Calculated properties

r2SCAN+rVV10 run on substrate-free HfO2 film 6 cation layers thick, cut parallel to the (100) plane of the antipolar Pbca crystal, Miller indices refer to a 10.0 × 5.2 × 5.0 Å cell, 2 O per 26 Å² cell on each surface replaced by 2 F each (remark: not checked against measurements) finished: average cation Bader charge in cation layer 1 from the surface (averaged over both surfaces) = 2.75 e, average cation Bader charge in cation layer 2 from the surface (averaged over both surfaces) = 2.67 e, average cation Bader charge in cation layer 3 from the surface (averaged over both surfaces) = 2.66 e
ωB97M-V//ωB97X-D3(BJ) run on the product complex of the gas-phase ligand exchange WCl6 + AlI3 → WCl5I + AlClI2, singlet (remark: not checked against measurements) finished: H(298 K) − ΣH(free reactants, 298 K) = -50.4 kJ mol⁻¹
HSE06 (relaxed in HSE06) run on a-InGaZnO (In:Ga:Zn = 1:3:6) with one O atom replaced by Cl, O site originally coordinated by Ga (1.82 Å) and two Zn (1.87 and 1.94 Å) (remark: a learned potential made the glass; not checked against measurements; one site in one model) finished: V_O filling energy per ½Cl2 (charge 0 vacant, +1 occupied, ε_F at the CBM, negative if energy is released) = -0.77 eV, V_O filling energy per ½Cl2 (charge +2 vacant, +1 occupied, ε_F at the CBM, negative if energy is released) = -2.04 eV
r2SCAN+rVV10 run on pristine Ru(0001), MoCl5 adsorbed on a full inhibitor layer of 3-hexyne (bound by hexyne → C6H9* + ½ H2; 3.2 per nm²), 1.57 nm² of surface per supercell (remark: not checked against measurements; the adsorbed precursor is ionized, so this holds only at about one per cell) finished: ΔE_ads for the molecularly adsorbed state (negative = stable) = -1.66 eV
rev-vdW-DF2 run on reaction Ir(Cp)* + H* → Ir* + CpH* on Ir(211) (remark: this method puts whole depositions too far uphill) finished: energy of reaction with all species adsorbed separately = 0.27 eV
RPBE//rev-vdW-DF2 run on reaction H2O* + I* → HI* + OH* on the Co/Si-terminated CoSi(100) surface (remark: not checked against measurements) finished: energy of reaction with all species adsorbed separately = 0.66 eV
r2SCAN+rVV10 run on H-terminated Ge(001)-(2×1) except at the reaction site, reaction Cl* + H* → HCl(g) (recombinative desorption) at neighbouring atoms of two dimers in one row (Ge-Cl and Ge-H), slab model with a 2.56 nm² lateral cell finished: zero-point energy correction to the reaction energy to the separated products = -0.06 eV
HSE06 hybrid DFT run on Bi on S's site in free-standing monolayer 2H-MoS2 finished: upper limit of the stable charge-state range = 1 e, lowest accessible stable charge state q = -1 e
ωB97M-V/SMD//B3LYP-D4 run on aqueous-phase acidic hydrolysis of the silicon–nitrogen bond by H3O⁺ in silicon nitride modeled as the Si(NH2)2F-NHSiH3 cluster, no further explicit waters, etchant at 1 mol/L, associative path (remark: this method missed its lab check; probably overstates the barrier, as another protonated group would leave first; a lower path may exist; with so few waters the separated reactants lie too high, so the etchant seems too reactive; ωB97M-V's Si-N barriers are far below those from measured etch rates) finished: ΔG‡ component at 25 °C from the electronic energy in vacuum = 137.1 kJ mol⁻¹, implicit-solvent correction to the activation free energy at 25 °C = 9.6 kJ mol⁻¹, ZPE correction to the activation free energy at 25 °C = -15.6 kJ mol⁻¹, thermal enthalpy contribution to ΔG‡ at 25 °C = -1.6 kJ mol⁻¹, entropic contribution (−TΔS‡) to the Gibbs free energy of activation at 25 °C = 2.8 kJ mol⁻¹
r2SCAN meta-GGA run on 0.463 at.% Al-substituted Ge (Fd-3m, impurity density 2.0×10²⁰ cm⁻³), periodically repeated neutral dopants, lattice constants fixed at the undoped r2SCAN values, no SOC, L-point conduction band edge (remark: the same calculation in HSE06 missed its lab check; the band edge that is followed isn't the host's outermost in this method) finished: theoretical change in E_g on adding as many holes to the undoped host in jellium = 0.002 eV
PBEsol ΔSCF on r2SCAN+rVV10 geometries run on hydroxylated α-Al2O3(0001), with 15.3 bridging OH per nm², C atom (in C5HF6O2, which has no bond to the surface; bonded to 3 F and C; one of 2 alike) of reacted hexafluoroacetylacetone (enol) (split into C5HF6O2 (with no bond to the surface) and H (on O)), coverage 0.73 per nm² (remark: its lab check passed, but had no case like this; other products may be lower) finished: binding energy E_b of the carbon 1s level with respect to the vacuum level of the surface without adsorbates (calibrated to one measured line) = 296.30 eV
ωB97X-D3(BJ) run on gaseous MeC≡CMe, name: 2-butyne finished: zero point energy (ZPE) = 2.314 eV